Simulation summary

## the reaction W(CO)6(g) + 18 H2(g) → W(s) + 6 CH4(g) + 6 H2O(g)
CCSD(T) with measured sublimation enthalpies results
reaction enthalpy at 298 K: -10.11 eV

## amorphous Ga-Zn oxide (Ga:Zn = 1:5), Zn atom (bonded to 4 O at 1.95 to 2.08 Å) (the lower in coupling of 2 such), defect-free, quenched sample 5
HSE06 on r2SCAN geometries results
remark: such values missed their lab check; a learned potential made the glass
quadrupole coupling C_Q of ⁶⁷Zn: 12.1 MHz

## clean GaP(001)-2×4 with mixed dimers, reaction H2O(g) → OH* + H* (dissociative adsorption; OH goes to the Ga atom and H to the P atom) at the two atoms of one dimer (bare Ga and bare P), 2.36 nm² cell
RPBE//r2SCAN+rVV10 results
remark: r2SCAN+rVV10 missed its lab check on barriers
activation barrier (from the adsorbed state): 0.75 eV
transition-state energy (relative to the separated reactants): 0.55 eV
reverse barrier: 0.95 eV

## polar orthorhombic (Pca21) Hf0.5Zr0.5O2 with Ti on 12.5% of the cation sites, (111) film at 0% biaxial strain, one quasi-random Hf14Zr14Ti4O64 cell, lowest unconstrained path found for polarization reversal in 32 formula units
DFT (PBEsol) results
remark: not checked against measurements; may be too low
switching barrier: 32.6 meV per formula unit